Simulation summary

- Co3NiGe8 (space group C2, no. 5): SOGGA density of states within about 0.4 eV of the Fermi level 0.361 states/eV per atom
- Rh3Sn (space group Fmmm): LDA (VWN) density of states within about 0.4 eV of the Fermi level 1.103 states/eV per atom
- Y4AlS3 (space group Cmmm, no. 65), neutral Y self-interstitial, 32-site supercell: DFT-HSE06 density of states within about 0.4 eV of the Fermi level 0.336 states/eV per atom
- BaAgIn6 (space group P4/mmm, no. 123), Pd at the Ag position, 1 in every 4 substituted: BLYP density of states within about 0.4 eV of the Fermi level 0.349 states/eV per atom
- ZrCrGe (space group P31m): DFT-HSE06 density of states within about 0.4 eV of the Fermi level 0.450 states/eV per atom, spin polarisation near the Fermi level -30.40 %, largest spin moment on one atom 3.103 μB
- Ti4Co7Ge6 (space group Im-3m, no. 229), Nb at the Ti position, 1 in every 8 substituted: DFT-PBEsol density of states within about 0.4 eV of the Fermi level 0.806 states/eV per atom
- Ru6IrAg (space group P4/mmm, no. 123), neutral Ag vacancy, 32-site supercell: vdW-DF-cx density of states within about 0.4 eV of the Fermi level 1.278 states/eV per atom
- PdNiGe2 (space group P21/m), Ga substituting for Ge (8-fold site), 25% Ga: HISS density of states within about 0.4 eV of the Fermi level 0.199 states/eV per atom
- Pd2Si (space group P31m, no. 157), In at the Pd position (11-fold site), 1 in every 18 substituted: DFT-r2SCAN density of states within about 0.4 eV of the Fermi level 0.200 states/eV per atom
- CaRuO3 (space group P6_322, no. 182): MS-PBEl density of states within about 0.4 eV of the Fermi level 0.563 states/eV per atom
- Ta2NbCN2 (space group Cm, no. 8): DFT-HSE06 density of states within about 0.4 eV of the Fermi level 0.350 states/eV per atom
- Ti5Se4 (space group I4/m), N substituting for Se, 1 in 12: DFT (LDA) density of states within about 0.4 eV of the Fermi level 0.724 states/eV per atom
- HfTaNb4N6 (space group P-6m2): r2SCAN+rVV10 density of states within about 0.4 eV of the Fermi level 0.230 states/eV per atom
- Sc4Pt2PdCu (space group R-3m, no. 166), Ga at the Pt position, 1 in every 8 substituted: DFT-HSE06 density of states within about 0.4 eV of the Fermi level 0.454 states/eV per atom
- Hf4Zr2CN5 (space group C2/m, no. 12), As at the N position (site 2 of 3), 1 in every 15 substituted: TM density of states within about 0.4 eV of the Fermi level 0.289 states/eV per atom
- Mg6Si2N (space group Fm-3m, no. 225): DFT-r2SCAN density of states within about 0.4 eV of the Fermi level 0.343 states/eV per atom